Calculated properties

We ran r²SCAN+rVV10 on the reconstructed fluorinated rutile TiO2(110) surface with terminal and bridging F, after adsorption of 7.0 HF/nm² (lateral cell area of 1.15 nm²) (remark: a rebuilt layer, which a real surface needn't reach; sensitive to the slab's thickness) and found that its average Bader atomic charge before the modification, for lifted surface O bonded to 2 of the added H is -1.18 e, its post-modification mean Bader charge, lifted surface O bonded to 2 added H is -1.22 e, its initial mean length of the O–Ti back bonds that survive modification, for surface O that ends up lifted and bonded to 2 added H is 1.922 angstrom and its mean intact O–Ti back-bond length after modification for a raised surface O atom bound to 2 added H is 2.083 angstrom.

We ran GGA-PBEsol on CaAuIn (Pnma) (r2SCAN structure, axes b < a < c) and found that its average carrier speed at the Fermi level is 6.02 ×10⁵ m/s.

When an isolated B⁰–Ne⁰ atom pair (pair energy minus the sum of the isolated-atom energies, lowest state found) is calculated with scalar-relativistic PBE0 (remark: not checked against measurements), the interaction energy at a separation of 0.25 Å is 793.2 eV, the interaction energy at a separation of 0.3 Å is 555.7 eV, the interaction energy at a separation of 0.35 Å is 409.1 eV, the interaction energy at a separation of 0.4 Å is 300.6 eV, the interaction energy at a separation of 0.45 Å is 220.2 eV and the interaction energy at a separation of 0.5 Å is 161.2 eV.

When gaseous W(C6H6)(CO)2⁻ (doublet, anion of: (benzene)dicarbonyltungsten) is calculated with ωB97X-D3(BJ), the Hirshfeld charge on W is 0.07 e, the Hirshfeld charge on the benzene ligand is -0.47 e, the sum of the C and O Hirshfeld charges in each carbonyl ligand is -0.30 e, the integrated spin density on the W atom (Hirshfeld partitioning) is 0.43, the Hirshfeld spin population on the benzene ligand is -0.10 and the Hirshfeld spin per CO is 0.33.

We ran HSE06 ΔSCF on a Si atom (bonded to 3 Si at 2.32 to 2.38 Å and 1 Ge at 2.41 Å; 1.8 Å into the Si0.75Ge0.25 from the Si0.75Ge0.25/SiO2 interface at the channel's lower face) in a stack of HfO2/SiO2 on Si0.75Ge0.25(001) strained to Si (remark: atoms' shifts narrowly missed their lab check; one small model of the interface; the alloy is an ordered stand-in; the frozen core made Si's shifts 12% too large in test molecules) and found that its Si 2p core-level shift with respect to the mean binding energy in the Si0.75Ge0.25 interior is -0.18 eV.

When Y-doped, O-deficient anatase TiO2 (2 Y_Ti + 1 V_O in 8 f.u.) (stress-free P1 cell, most stable atomic arrangement found, axes from the ideal anatase lattice (a ≤ b), evaluated for a single domain at 0 K with strain clamped) is calculated with DFT-LDA (remark: the same calculation in r2SCAN+rVV10 missed its lab check; the anatase cell is probably only metastable; the anatase cell is partly reconstructed), the orientationally averaged static dielectric constant is 20.3, the static dielectric constant along a is 16.5, the static dielectric constant along b is 24.1 and the static permittivity parallel to the c axis is 20.1.

When the reaction Si-N + H2 → Si-H + H-N of one molecule with one Si-N bond in glassy Si3N4 (one bond selected for low ETS, r = 1.79 Å, CN(attacked Si) = 4 N, CN(leaving N) = 3 Si, θ(Si–N–Si) = 108° and 123° relative to the bond) is calculated with r²SCAN+rVV10 (remark: a learned potential made the glass; other bonds change too), the ZPE correction to the barrier measured from the separated reactants (free gas and empty glass) is 0.16 eV.

When the point defect Cr(i) in CuAu-ordered GaAlAs2 (ordered compound, μi set to the pure elements) is calculated with rev-vdW-DF2 with HSE06 band edges (remark: a lower state may be missing; not checked against measurements), the defect formation energy E^f for a mid-gap Fermi level is 2.30 eV and the lowest-formation-energy charge state at midgap is 1 e.

When wz-GaN with a cation-site Sc concentration of 50% ((0001) film, -1% epitaxial strain, one Ga24Sc24N48 SQS supercell) is calculated with DFT-LDA (remark: not checked against measurements), the c-axis longitudinal speed of sound under open-circuit conditions is 6.57 km s⁻¹.

We ran HSE06 on r²SCAN+rVV10 geometries on the α-PbO2-type polymorph of TiO2 with 4 substitutional Ge (Ti site) per 8 TiO2 units (single SQS, relaxed to zero stress) (remark: the same calculation in r2SCAN+rVV10 missed its lab check; these methods wrongly put other TiO2 phases below rutile; the α-PbO2-type cell's phonons weren't tested) and found that its energy relative to rutile is 29.4 meV per formula unit.

When oxygen vacancy in amorphous In–Zn–O (In:Zn = 1:5) (sample average) is calculated with HISS (remark: a learned potential made the glass; not checked against measurements), the macroscopic migration barrier, highest saddle on the easiest long-range path minus deepest-site energy, q = +2 is 1.49 eV.

When rutile-phase TiO2 containing 2 Sc in place of Ti and 1 vacant O site per 8 formula units (epitaxial (001) film at 0% biaxial strain, lowest in energy of the configurations tested, Imm2) is calculated with r²SCAN+rVV10 (remark: not checked against measurements), the ECoN(Sc) is 6, the max. Sc displacement from ideal site is 0.10 angstrom and the max. O displacement from ideal site is 0.16 angstrom.

When an O atom (bonded to 1 In and 3 Zn; 3.20 Å from the defect) at an O vacancy holding two H (charge 0; as two H on metals; the missing O was bonded to 3 In and 1 Zn; nearest metals In at 2.1 Å, Zn at 2.1 Å, In at 2.2 Å, In at 2.6 Å and Zn at 2.9 Å) in amorphous indium-zinc oxide (1:3 In:Zn) is calculated with r²SCAN (remark: such values missed their lab check; a learned potential made the glass), the ¹⁷O quadrupole coupling constant (C_Q) is 2.20 MHz and the quadrupole asymmetry parameter η is 0.42.

We ran DFT-LDA on polar orthorhombic ZrO2 (space group 29) with cation-site Be at 3.12% and compensating O vacancies on 1.56% of the O sublattice (stress-free, Zr31BeO63 SQS supercell, one configuration) (remark: not checked against measurements) and found that its mean electronic dielectric constant is 5.40.

When the gas-phase ligand exchange SiH3N(CH3)2 + Al(C2H5)3 → SiH2(CH2CH3)(N(CH3)2) + AlH(C2H5)2 is calculated with PW6B95-D3(BJ)//ωB97X-D3(BJ) (remark: not checked against measurements), the ΔH‡(298 K) relative to separated reactants on the singlet surface is 29.6 kJ mol⁻¹.

When H interstitial in a metal–insulator–metal stack of amorphous HfO2 with Ru(0001) electrodes (within the electrode, d = 3.2 Å from interface 1, 10.5×10¹³ cm^-2) is calculated with r²SCAN (remark: one site in one model), the nearest-neighbour distance of the H atom (H–Ru) is 1.92 angstrom and the Bader charge on H is -0.24 e.

We ran harmonic transition-state theory on r²SCAN+rVV10//rev-vdW-DF2 on the reaction cyclo[CH2CH2CH2CH2CH2CH2]* → cyclo[CH2CH2CH2CH2CH2CH]* + H* on Al-terminated RuAl(100) (remark: the same calculation in rev-vdW-DF2 missed its lab check on barriers) and found that its log10(kf/s⁻¹) at 200 °C is -1.6, its log10(kf/s⁻¹) at 300 °C is 0.8, its log10(kf/s⁻¹) at 400 °C is 2.5, its log10 of the reverse reaction rate per site in s⁻¹ at unit coverages and 300 °C is 3.3 and its common logarithm of the reaction probability per molecule striking the surface from the gas at 300 °C is -10.7.

When the bond scission of adsorbed CH2N that gives HCN* and H* on copper (111) is calculated with rev-vdW-DF2 (remark: this method missed its lab check), the activation barrier relative to the adsorbed reactant is 1.21 eV.

We ran r²SCAN-D4//PBE0-D3(BJ) on the gas-phase reaction CH4 → CH3 + H and found that its molar enthalpy of reaction at 298 K is 419.3 kJ mol⁻¹.

When the first transition state in the aqueous cleavage of the Zr-N bond of ZrF3-NHZr(OH)3 (a cluster model of the oxidised surface of a nitride of Zr) by HF (3 further explicit waters, etchant at 1 mol/L, a path on which the metal first binds the new group; at this point: Zr-F forms) is calculated with B3LYP-D4/C-PCM, the Zr–N distance to the leaving group is 2.261 angstrom, the magnitude of the unstable-mode frequency is 131 cm⁻¹, the zirconium–fluorine separation along the forming bond is 2.941 angstrom and the angle of the bond being formed to the leaving-group bond is 75 °.

When Co(0001) with an adlayer of Zn atoms (simulation cell of 0.85 nm² in the surface plane) is calculated with harmonic free energies on r²SCAN+rVV10//rev-vdW-DF2 (remark: not checked against measurements; rough, and ignores reactions; a lower bound, as no denser layer was counted), the equilibrium coverage (200 °C, under 10 Pa of Zn) is 18.8 per nm², the equilibrium coverage (300 °C, under 10 Pa of Zn) is 18.8 per nm² and the equilibrium coverage (400 °C, under 10 Pa of Zn) is 18.8 per nm².

We ran DFT-LDA on perovskite SrTiO3 with 1 Si for Ti in 4 formula units (stress-free, space group P4/m, pseudocubic axes a ≤ b ≤ c, single domain at 0 K and fixed strain) (remark: the same calculation in r2SCAN+rVV10 missed its lab check; omits the quantum motion that keeps real SrTiO3 non-polar) and found that its b-axis relative permittivity between −1 and +1 MV/cm is 85.2, its induced polarisation along the b axis at 1 MV/cm is 7.45 μC/cm2 and its dielectric energy density at an applied field of 1 MV/cm in the b direction is 3.57 J/cm³.

We ran LAK + Boltzmann transport on D019 Al3Y(0001) with one adsorbed O atom per cell (cell cross-section parallel to the surface: 137 Å²) (remark: the same calculation in r2SCAN missed its lab check on pure metals; includes a change of the whole surface's reconstruction) and found that its diffuse scattering fraction 1 - p (0 for specular scattering) is 0.600, its Δρ·d per surface, thick-film limit is 34.42 μΩ cm nm, its diffuse scattering cross-section per defect, σ_diff is 38.7 Å² and its added resistivity × thickness versus the clean surface, scaled to one defect per nm² is 22.19 μΩ cm nm.

We ran B3LYP-D4/C-PCM with no outer waters on aqueous [Zn(CHN4)(H2O)5]⁺ (octahedral, singlet, ligand bound by 1 ring N; ligand, in any protonation state: tetrazolate) and found that its oxygen–hydrogen bond length for the most positive hydrogen is 0.971 angstrom, its zero-point energy is 416.6 kJ mol⁻¹ and its number of atoms directly bonded to the zinc atom is 6.